rock-salt PbSe(110), 11.0-Å-thick slab
functional: r²SCAN
E_vac − E_VBM: 4.61 eV

BiAsSb2Se3Te3 (space group #6)
functional: r²SCAN+rVV10
remark: doubtful: it includes the strain energy of another functional's geometry
excess enthalpy over a mechanical mixture of Cm Bi2Sb2Se3Te3 and Cm As2Sb2Se3Te3: 3.040 meV atom⁻¹

AlInPAs (space group #160)
functional: GGA-PBE
calculated Eg: 1.04 eV

Al2B3N5 (space group #8), point defect Zn_Al (site 1 of 2), on 1 of 6 sublattice sites
functional: HSE
remark: doubtful
net μ_spin per cell: 0.000 μB
highest spin moment of any atom: 0.001 μB

zinc-blende AlP
functional: GGA-PBEsol
remark: doubtful
C11: 128.2 GPa
C12: 66.43 GPa
Voigt-Reuss-Hill Poisson ratio ν_VRH: 0.276
isotropic aggregate VP: 7.939 km/s

ZnP2, thin (001)-oriented layer, with a thickness of about 14 Å
functional: PBE0@PBE
calculated Eg (direct): 3.225 eV

NbAlN2 (space group #166)
functional: DFT-LDA
cell length a: 2.873 Å
c lattice constant: 15.50 Å
theoretical density: 6.647 g/cm^3
mean NN distance: 2.055 Å
minimum interatomic distance: 2.003 Å

Ga2Sc3N5 (space group #139)
functional: GGA-PBEsol
formation enthalpy: -1.28 eV atom⁻¹